Relaxed structures from a DFT study of these cases:
- H2 adsorbed on amorphous TiO2 with 4.1 OH per nm², carrying the product of O-H* + Ru(cymene)(chd) → O-Ru(cymene)(chd·H)*
- the reaction Ru(cymene)(chd·H)* + H2 → RuH(cymene)* + chd·H2 on amorphous TiO2 with 4.1 OH per nm², carrying the product of O-H* + Ru(cymene)(chd) → O-Ru(cymene)(chd·H)*
- the reaction Ru(cymene)(chd·H)* + H2 → RuH(cymene)(chd·H)* + H* (with that H on an atom that held the fragment, and then RuC16H24 leaves to the gas) on amorphous TiO2 with 4.1 OH per nm², carrying the product of O-H* + Ru(cymene)(chd) → O-Ru(cymene)(chd·H)*
- the reaction Ru(cymene)(chd·H)* + H2 → Ru(chd·H)(H2)* + cymene (with the co-reactant's H-H bond parted) on amorphous TiO2 with 4.1 OH per nm², carrying the product of O-H* + Ru(cymene)(chd) → O-Ru(cymene)(chd·H)*

They can include metastable forms and reference structures, such as a clean host or a free molecule. Learned potentials proposed many of the starting structures, and made any amorphous part.

A slab (C16H30O75RuTi36), relaxed in r2SCAN+rVV10 with the first 47 atoms held:
158
Lattice="13 0 0 -6.5 11.2583 0 0 0 30" pbc="T T F"
O 7.145 3.862 6
O -3.152 5.491 6.403
O 4.19 3.112 6.476
O 3.922 0.177 6.751
Ti 8.773 4.061 6.781
O -2.293 8.465 6.923
O 9.6 2.466 7.042
Ti 5.65 3.967 7.07
Ti -2.344 6.75 7.476
Ti 3.905 1.723 7.724
O 5.365 5.664 7.66
Ti -2.189 10.043 7.885
O -0.652 6.258 7.987
Ti 9.406 1.253 8.396
O 8.118 4.448 8.43
O 4.618 8.38 8.356
O 4.009 11.092 8.418
O 5.609 2.754 8.466
O 7.615 0.843 8.588
O 2.293 1.978 8.579
O -0.467 9.516 8.633
O -3.709 9.711 8.83
Ti 5.281 6.845 9.042
O 4.681 0.531 9.054
O -3.212 6.684 9.059
O 7.301 7.459 9.077
O 1.489 4.777 9.332
O 6.505 10.214 9.358
Ti 4.756 9.804 9.48
Ti 6.247 1.338 9.596
Ti 8.244 5.801 9.605
Ti 0.102 5.889 9.558
Ti -5.104 9.102 9.731
O 9.808 2.031 9.946
O 3.756 6.204 9.909
Ti 1.299 1.832 10.098
Ti 0.307 9.35 10.187
O 2.165 9.78 10.227
O -0.526 1.768 10.281
O 6.402 5.481 10.282
O 0.693 7.411 10.531
Ti 2.87 4.807 10.566
O -1.097 5.112 10.661
O 4.293 3.589 10.766
O 5.373 8.192 10.752
O -0.17 11.157 10.923
O 1.778 0.325 10.963
O 6.772 2.565 11.077
Ti 10.988 1.422 11.199
O 8.909 5.038 11.153
O -1.409 8.988 11.226
O 1.812 3.078 11.341
O 4.386 10.727 11.27
Ti 5.807 4.262 11.448
O -4.395 8.773 11.438
Ti -2.449 4.957 11.844
Ti 2.667 10.104 11.954
O 1.968 5.511 12.1
O 8.769 0.708 12.164
O 10.687 3.054 12.163
Ti 1.495 7.289 12.305
Ti -2.818 8.574 12.326
O 4.686 5.584 12.378
Ti 5.069 7.506 12.36
O 3.122 8.136 12.372
O 0.927 9.353 12.416
O -2.448 6.76 12.534
Ti -0.771 10.413 12.61
Ti 2.134 0.089 12.731
Ti 7.446 1.81 12.671
O -2.712 10.642 12.71
O 6.794 6.984 12.973
O 11.915 1.184 13.09
Ti 1.874 3.4 13.205
O 6.352 3.899 13.319
O 6.272 0.702 13.493
O 5.451 8.98 13.468
O 2.147 1.65 13.598
O -5.595 10.352 13.652
O -2.198 4.756 13.809
O 0.453 6.877 13.807
O -1.23 9.088 13.834
Ti -1.465 2.999 13.882
O 0.254 3.674 13.925
H 0.216 5.944 13.934
Ti 5.423 10.809 13.941
Ti 7.312 8.354 14.001
O 3.491 10.509 14.048
O -3.793 8.168 14.061
O 8.333 2.524 14.165
O 3.263 4.018 14.22
Ti 4.792 4.941 14.201
Ti -2.919 6.45 14.453
O 4.384 6.666 14.7
H 7.087 0.297 14.94
O 8.534 5.591 15.008
Ti 7.504 4.133 15.059
Ti -0.427 8.367 15.316
O 1.455 8.771 15.327
O 10.739 2.394 15.372
O -1.677 6.926 15.609
Ti 2.709 9.963 15.631
O 7.754 0.237 15.66
O 5.89 4.616 15.698
O 6.741 8.041 15.676
O 5.793 11.154 15.679
Ti 9.046 1.826 15.819
H 2.62 0.78 16.064
H -3.566 9.606 16.076
H 6.637 10.935 16.111
H 0.748 2.501 16.169
Ti 5.037 7.544 16.168
O 3.973 8.955 16.488
O -0.76 9.532 16.528
O 8.223 3.199 16.555
H 3.28 2.865 16.651
O 9.815 0.307 16.825
H 10.791 0.275 16.822
C 2.337 0.212 16.945
C -3.997 10.092 16.945
H 5.209 0.702 16.976
C 0.566 2.83 17.195
H 0.463 3.918 17.185
H 8.313 7.336 17.344
H 6.59 1.474 17.408
H -0.382 2.396 17.516
H 5.396 5.603 17.474
Ru -0.057 11.19 17.527
O 5.043 6.492 17.635
C 3.021 3.086 17.689
H 2.919 4.171 17.776
H -3.022 7.634 17.816
C 1.855 0.883 18.077
C 1.72 2.388 18.096
C -4.061 7.846 18.081
C -4.316 9.322 18.07
H 1.459 9.866 18.222
H 3.856 2.767 18.316
H -0.81 8.593 18.993
H 1.484 2.68 19.125
H -4.267 7.413 19.06
C 1.504 0.112 19.182
C 7.507 0.468 19.235
C -4.84 9.985 19.176
H -2.241 10.804 19.187
H 8.176 1.316 19.314
C 1.561 10.332 19.256
C -1.165 10.689 19.266
H 2.642 10.33 19.404
C 6.105 0.608 19.478
H 5.661 1.586 19.612
C -0.676 9.348 19.775
H 1.119 0.604 20.07
H -5.107 9.414 20.06
H 1.237 8.42 20.222
C 0.789 9.415 20.207
H -1.309 9.034 20.613
H 0.868 9.827 21.217
